| Formula | Case | Method | Remark | Result |
|---|---|---|---|---|
| clean (100) facet of the cubic polymorph of TaN (distorted structure) | Mo atom (in F6Mo; bonded to 6 F, and to N and Ta of the surface) of reacted MoF6 (split into F5Mo (on N and Ta) and F (on Ta)), at a coverage of 0.65/nm² | r2SCAN+rVV10 | the thin slab distorts; the surface is metastable, as it has a lower form; other products may be lower | minimum bond distance r_min(Mo–F) 1.87 angstrom; maximum Mo–F bond length 2.34 angstrom; molybdenum–nitrogen bond distance to the surface 2.27 angstrom; molybdenum–tantalum bond distance to the surface 2.54 angstrom; height above the topmost non-hydrogen atom of the adsorbate-free surface 1.8 angstrom |
| TS for inward diffusion of C at Nb(110) | 1.6 × 10¹⁴ C atoms/cm², between the preferred adsorption site and the preferred site up to 2.15 Å below the surface | rev-vdW-DF2 | - | h_C above the clean-surface top atomic plane -0.32 angstrom; shortest C–Nb distance 2.04 angstrom; Bader effective charge of C -1.50 e |
| dissociative ionization of gas-phase CBrI2 by electron impact to give CBrI⁺ + I + 2e⁻ | - | CCSD(T)//ωB97X-D3(BJ) | not checked against measurements | thermochemical threshold at 0 K 10.20 eV |
| Ca-doped polar orthorhombic Hf0.5Zr0.5O2 (Pca2₁) with Ca on 6.25% of cation sites and charge-compensating vacancies on 3.12% of O sites | ε_biax = +2%, (111) film, one Hf15Zr15Ca2O62 SQS, monodomain, axes: 1 long, 3 along P (P = 0 in fluorite) | GGA-PBEsol | not checked against measurements | stiffness coefficient C44 67 GPa; stiffness coefficient C55 51 GPa; stiffness coefficient C66 80 GPa |
| wurtzite AlN with Mg on 16.7% of the cation sites and Si on 16.7% of the cation sites | (0001) film at -1% biaxial strain, one quasi-random Al32Mg8Si8N48 cell | r²SCAN | the same calculation in r2SCAN+rVV10 missed its lab check | k_t² 4.6 % |
| amorphous Si3N4 with 4.3 NH2 and 4.3 NH per nm² | reaction N-H* + MoCp2H2 → N-MoH2(C5H5)* + CpH (MoCp2H2 = bis(cyclopentadienyl)dihydridomolybdenum) at a full inhibitor layer of acetylacetone (enol) (bound by Hacac + NH2* → C5H7O2* + NH3; 3.4 per nm²), less one molecule per cell,, 1.16 nm² cell | r2SCAN+rVV10 | not checked against measurements; its edge-sharing tetrahedra may be unusually reactive; one patch of a glass that a learned potential made; the slab has a lower form | reaction energy before product desorption, relative to the separated reactants 2.46 eV; reaction energy from the separated reactants to the separated products 2.03 eV |
| the gas-phase dissociative electron attachment e⁻ + PMe → P⁻ + CH3 | - | ωB97M-V//ωB97X-D3(BJ) | not checked against measurements | thermochemical threshold at 0 K 2.01 eV |
| layered hexagonal phase of GaN with hafnium on 12.5% of the cation sites and a compensating cation-vacancy concentration of 4.17% of those sites, constrained to stay flat | 0 GPa, Ga40Hf6N48 quasirandom supercell, single configuration | GGA-PBEsol | not checked against measurements | cell length a 3.358 angstrom; c-axis length 4.697 angstrom |